DFT results

We ran HSE06 on r2SCAN+rVV10 geometries on tetragonal ZrO$_{2}$ in P42/nmc with Sn at 6.25% of the cation sites and uncompensated O vacancies at 1.56% of the O sites (zero pressure, one Zr$_{30}$Sn$_{2}$O$_{63}$ SQS) (remark: not checked against measurements) and found that its offset of the highest occupied level from that of the polar Pca2_1 phase, aligned at the anions is 0.03 eV and its conduction band edge relative to that of the polar Pca21 phase, with levels aligned at the anions is 0.45 eV.